Q: What does r2SCAN give for the Si_As defect (9-fold site) in CaRh₆As₄ in #187 (1 of 12 replaced)?
A: The a is 7.213 angstrom, the length of lattice vector c is 3.760 angstrom, the average of the 9 shortest interatomic distances from the doping site is 2.478 angstrom and the volumetric strain based on volume per atom is -0.745 %.

Task: estimate the r2SCAN result for Hf₄Zr₂CO₂ in #12.
Answer: theoretical density 10.99 g/cc, avg. NN distance r_NN 2.260 angstrom, a 5.598 angstrom, b 9.800 angstrom, length of lattice vector c 5.179 angstrom and cell angle beta (conventional cell) 90.41 °

Q: What does PBEsol give for SrPbCrReO₆ in #216 (remark: doubtful)?
A: The near-Fermi-level density of states (DOS, window half-width ≈ 0.4 eV) is 0.257 states/eV per atom, the spin polarization P close to the Fermi level is -64.74 % and the max. atomic spin moment m_s is 2.244 μ_B.

Q: What does r2SCAN give for V₃Rh₂Pt in #123?
A: The heat of formation is -0.5 eV/atom.

Q: What does r2SCAN+SOC give for the neutral Sr_Au defect in Sr₂Pt₃AuAs₄ in #115 (pure-element reservoirs, 40-atom supercell) (remark: doubtful: it includes the strain energy of another functional's geometry)?
A: The energy of formation is -0.5 eV.

Task: estimate the r2SCAN result for RuIrO₄ (010) in #65 (thickness t = 12.6 Å).
Answer: work function φ 6.1 eV

Q: What does r2SCAN give for the Si_Al defect (4-fold site) in Hf₂Zr₂Al₂C₅ in #8 (1 of 6 replaced)?
A: The a is 5.829 angstrom, the b is 3.366 angstrom, the length of lattice vector c is 14.98 angstrom, the average of the 4 shortest interatomic distances from the doping site is 1.946 angstrom and the volumetric strain based on volume per atom is -0.807 %.

Q: What does TASK give for Re substituting for Si in SiO2 in P6322 (25% Re)?
A: The total magnetization of the cell is 1.002 μ_B.

Q: What does SevenNet-0 (machine-learned potential) give for the neutral Y_Ga defect in YGaI₄ in #12 (pure-element reservoirs, 36-atom supercell) (remark: doubtful: it includes the strain energy of another functional's geometry)?
A: The energy of formation is -1.9 eV.

Q: What does PET-OMAD-S (machine-learned potential) give for the P_C defect (site 3 of 3) in Sn₃Si₄C₃ in #1 (1 of 9 replaced)?
A: The substitution energy is -0.9 eV.

Q: What does HSE06 give for LiCdInSe₃ (010) in #8 (thickness t = 10.5 Å)?
A: The surface energy σ is 0.4 J/m².

Task: estimate the HSE06 result for CoNiGe (101̄0) in #189 (thickness t = 5.7 Å).
Answer: near-Fermi-level density of states (DOS, window half-width ≈ 0.2 eV) 0.230 states/eV per atom, spin polarization P close to the Fermi level 35.99 % and max. atomic spin moment m_s 1.916 μ_B

Q: What does PBEsol give for the (010) surface of K2BC3N3 in Fdd2 (10.0 Å film)?
A: The E_vac − E_CBM is 1.6 eV.

Q: What does r2SCAN+rVV10 give for a neutral Co-on-Sb antisite (next to 2 Co) in Co3AuSb12 in R-3 (32-atom cell)?
A: The near-Fermi-level density of states (DOS, window half-width ≈ 0.4 eV) is 0.329 states/eV per atom, the spin polarization P close to the Fermi level is -2.54 %, the total magnetization of the cell is 2.618 μ_B and the max. atomic spin moment m_s is 2.079 μ_B.

Q: What does LDA give for a 2D slab of AuInTe₂ in #49 (2 ML)?
A: The E_vac − E_CBM is 4.0 eV.

Q: What does r2SCAN give for BaTeI (010) in #71 (thickness t = 9.7 Å)?
A: The surface energy σ is 0.1 J/m².

Q: What does PBEsol give for ordered Cs₁.₅KLi₀.₅Bi in #166?
A: The C44 is 3.75 GPa, the frequency of the highest optical mode at Γ in the computed cell is 423.5 cm⁻¹, the ν_VRH is 0.265, the isotropic aggregate V_P is 2.118 km/s, the aggregate shear-wave velocity V_S is 1.197 km/s and the θ_D from the mean sound velocity is 113.7 K.

Q: What does LDA give for CsVSe₂ (001) in #15 (thickness t = 10.6 Å)?
A: The ionization potential is 3.7 eV.

Q: What does SOGGA give for Rh substituting for Pt (site 1 of 2) in VPt3S8 in P-3m1 (1 in 9)?
A: The near-Fermi-level density of states (DOS, window half-width ≈ 0.4 eV) is 0.353 states/eV per atom, the spin polarization P close to the Fermi level is 48.14 %, the total magnetization of the cell is 3.357 μ_B and the max. atomic spin moment m_s is 1.204 μ_B.

Task: estimate the r2SCAN result for the neutral Sb_Te defect in Sb₃Te₂ in #166 (Te-rich limit, 65-atom supercell).
Answer: energy of formation 0.7 eV

Task: estimate the HSE06 result for the neutral V_Cu defect in CaRhCu₄ in #216 (24-atom simulation cell).
Answer: near-Fermi-level density of states (DOS, window half-width ≈ 0.4 eV) 0.301 states/eV per atom

Q: What does PBEsol give for LaPrNi₄In₂ in #12?
A: The near-Fermi-level density of states (DOS, window half-width ≈ 0.4 eV) is 1.364 states/eV per atom, the spin polarization P close to the Fermi level is 55.91 %, the max. atomic spin moment m_s is 1.857 μ_B and the ΔE_mix vs. Pmma PrNi₂In and Pmma LaNi₂In is 3.287 meV per atom.

Q: What does HSE06 give for CsGaP (100) in #71 (thickness t = 3.8 Å)?
A: The theoretical E_g is 2.1 eV.

Q: What does HSE06 give for Ca₂CuFeO₃Se (100) in #129 (thickness t = 5.7 Å)?
A: The total magnetic moment per atom is 0.6 μB per atom.

Task: estimate the LDA result for the P_Se defect (site 3 of 3) in Sc₆BSe₅ in #12 (1 of 15 replaced).
Answer: near-Fermi-level density of states (DOS, window half-width ≈ 0.4 eV) 0.415 states/eV per atom

Q: What does PET-OMat-S (machine-learned potential) give for the Sb_Te defect in Li₂MgGeTe₄ in #82 (1 of 16 replaced)?
A: The substitution energy is 1.7 eV.

Q: What does r2SCAN give for the Au_Cu defect in MgCu₂SbS₄ in #121 (1 of 8 replaced)?
A: The substitution energy is 0.7 eV.

Task: estimate the PBEsol result for the neutral Rh_Ca defect (site 2 of 2) in Ca₃CuRhO₆ in #15 (44-atom simulation cell).
Answer: mean radial shift ⟨Δr⟩ of the defect's first neighbours (negative if inward) 0.014 angstrom and maximum atomic displacement in the host lattice 0.281 angstrom

Task: estimate the HSE06 result for the neutral V_Sr defect in SrCuF₄ in #140 (pure-element reservoirs, 24-atom supercell) (remark: doubtful: it includes the strain energy of another functional's geometry).
Answer: energy of formation 13.3 eV

Task: estimate the r2SCAN+D3(BJ)-ATM result for cesium uranate (100) in #139 (thickness t = 10.9 Å).
Answer: ionization potential 3.4 eV

Q: What does optB88-vdW give for Ba₂Ca₇ (101̄0) in #162 (thickness t = 11.9 Å)?
A: The surface energy σ is 0.7 J/m².

Task: estimate the r2SCAN result for the Ru_Ir defect in IrPt₂ in #164 (1 of 9 replaced).
Answer: a 2.776 angstrom, length of lattice vector c 6.698 angstrom, average of the 12 shortest interatomic distances from the doping site 2.734 angstrom and volumetric strain based on volume per atom -0.159 %